Calculated properties

When the band of the bend of OH bonded to Si (mixed with the Si-O stretch of OH bonded to Si; motion of the slab's own bonds; the higher in wavenumber of 2 such; one mode per cell) at the reacting site before the step O-MoCl4* + BEt3 → O-MoEtCl3* + BEt2Cl (earlier: MoCl5 binds at O-H and loses Cl as HCl) on α-cristobalite SiO2(101) surface with 4.9 single silanol groups per nm² (lateral cell size 1.6 nm²) is calculated with GGA-PBEsol (remark: such values missed their lab check in r2SCAN+rVV10), the harmonic normal-mode frequency is 983 1/cm.